Computed values

Task: estimate the GGA-PBE result for In3AsSb2 in Imm2 (under biaxial strain of +2.25% in the (001) plane).
Answer: lowest optical phonon at the zone centre (negative if imaginary) 41.65 cm⁻¹

Q: What does PET-MAD-S 1.6 (machine-learned potential) give for Cs2FBr in P4/mmm?
A: The lowest optical phonon at the zone centre (negative if imaginary) is 24.06 cm⁻¹.

Task: estimate the r²SCAN result for a two-dimensional (2D) nanosheet of HfSnSSe3.
Answer: lowest optical phonon at the zone centre (negative if imaginary) 44.91 cm⁻¹

Task: estimate the LDA result for GeO in P4/nmm (under an applied pressure of 0.5 GPa).
Answer: lowest optical phonon at the zone centre (negative if imaginary) 132.0 cm⁻¹

Q: What does PET-MAD-S 1.6+D3(BJ) (machine-learned potential) give for a two-dimensional (2D) nanosheet of ZrSe2?
A: The lowest optical phonon at the zone centre (negative if imaginary) is 115.2 cm⁻¹.

Task: estimate the PET-OMat-S (machine-learned potential) result for cubic BiNa3.
Answer: lowest optical phonon at the zone centre (negative if imaginary) 67.33 cm⁻¹

Task: estimate the GGA-PBEsol result for PbF2 in P41212.
Answer: lowest optical phonon at the zone centre (negative if imaginary) 35.56 cm⁻¹, mean electronic relative permittivity 3.443, long-wavelength refractive index (mean over directions) 1.855 and birefringence (extraordinary less ordinary index) 0.036
In the lab, PbF2 (phase not stated) shows an electronic permittivity of 3.08 and a refractive index of 1.75 (single crystal, at 1000 nm).

Q: What does GGA-PBEsol give for cubic BaTiO3 in Pm-3m (+1% uniaxial strain along [110], other dimensions held)?
A: The lowest optical phonon at the zone centre (negative if imaginary) is -215.2 cm⁻¹, the mean electronic relative permittivity is 6.745 and the long-wavelength refractive index (mean over directions) is 2.597.
Experimentally, unstrained BaTiO3 (P4mm) has an electronic permittivity of 5.76 (square of refractive index). Experimentally, unstrained BaTiO3 (cubic, Pm-3m) has a refractive index of 2.42 (mean index).

Task: estimate the GGA-PBEsol result for BaH2 in Fm-3m.
Answer: lowest optical phonon at the zone centre (negative if imaginary) 547.7 cm⁻¹

Task: estimate the r²SCAN result for C11b Cr2Al in I4/mmm.
Answer: lowest optical phonon at the zone centre (negative if imaginary) 227.2 cm⁻¹

Task: estimate the PET-OMAD-S (machine-learned potential) result for In4BAsSb4 in R-3m.
Answer: lowest optical phonon at the zone centre (negative if imaginary) -51.75 cm⁻¹

Task: estimate the GGA-PBE result for SnPb4Se5 in I4/mmm.
Answer: lowest optical phonon at the zone centre (negative if imaginary) -45.02 cm⁻¹